With DFT (r2SCAN), we obtain for interstitial N in 4H-SiC (4H polytype, charge -1, C1 symmetry, atom: the defect's N, with 1 C and 3 Si as neighbours) an ω$_{E}$ (stiffest axis, all other atoms clamped) of 1113 1/cm, an Einstein-oscillator wavenumber ν̃_E for one atom vibrating along its second-stiffest axis in an otherwise rigid lattice of 699 1/cm and an Einstein-oscillator wavenumber ν̃_E for one atom vibrating along its axis of smallest force constant in an otherwise rigid lattice of 282 1/cm. Calculations on P on O's site in monoclinic HfO2 (P21/c) (charge -1, at a 3-fold site of O, C1 symmetry, atom: the defect's P, with 4 Hf and 7 O as neighbours) with RPBE at r2SCAN's lattice yield an ω$_{E}$ (stiffest axis, all other atoms clamped) of 510 1/cm. With RPBE at r2SCAN's lattice, we obtain for Si on Al's site next to a vacancy of Al in α-Al2O3 (R-3c) (charge -2, C3 symmetry, atom: the defect's Si, with 6 O as neighbours) an ω$_{E}$ (stiffest axis, all other atoms clamped) of 525 1/cm. Calculations on interstitial F next to substitutional Se in Si (charge 0, C1 but nearly Cs symmetry, atom: the defect's F, with 1 Si as neighbours) with DFT (r2SCAN) (remark: a nearby empty level may soften the modes too much) yield an ω$_{E}$ (stiffest axis, all other atoms clamped) of 669 1/cm, an Einstein-oscillator wavenumber ν̃_E for one atom vibrating along its second-stiffest axis in an otherwise rigid lattice of 146 1/cm and an Einstein-oscillator wavenumber ν̃_E for one atom vibrating along its axis of smallest force constant in an otherwise rigid lattice of 93 1/cm. Calculations on C on Si's site next to Hf on Si's site in beta-Si3N4 (P63/m) (charge -3, C1 symmetry, atom: the defect's C, with 2 N and 1 Si as neighbours) with DFT (r2SCAN) (remark: the defect has a further local mode, which wasn't calculated) yield an ω$_{E}$ (stiffest axis, all other atoms clamped) of 1044 1/cm, an Einstein-oscillator wavenumber ν̃_E for one atom vibrating along its second-stiffest axis in an otherwise rigid lattice of 944 1/cm and an Einstein-oscillator wavenumber ν̃_E for one atom vibrating along its axis of smallest force constant in an otherwise rigid lattice of 449 1/cm. Calculations on Zr at the Si position next to C at the O position in alpha-quartz SiO$_{2}$ (charge +2, C1 symmetry, atom: the defect's C, with 1 O, 1 Si and 1 Zr as neighbours) with DFT (r2SCAN) yield an ω$_{E}$ (stiffest axis, all other atoms clamped) of 1254 1/cm, an Einstein-oscillator wavenumber ν̃_E for one atom vibrating along its second-stiffest axis in an otherwise rigid lattice of 601 1/cm and an Einstein-oscillator wavenumber ν̃_E for one atom vibrating along its axis of smallest force constant in an otherwise rigid lattice of 441 1/cm.